First-principles data

formula	symmetry	method	net magnetic moment [μB per atom]
BiTeI	#156	r²SCAN+rVV10	0.00
HgRb$_2$Se$_2$	#72	DFT (PBE)	0.00